DFT results

crystal, space group, functional, remark, hole eff. mass (directional harmonic avg.) [mₑ]
lutetium aluminum oxide LuAlO₃, "R32, no. 155", mBJ, doubtful, 2.442
Ge₂SeTe, "P2₁/m, no. 11", GGA-PBEsol, -, 0.471
Al₅AsSb₄, "R3m, no. 160", r²SCAN+D3(BJ), -, 0.219
BNa₃S₂Se, "C2/c, no. 15", LDA+SOC, -, 1.644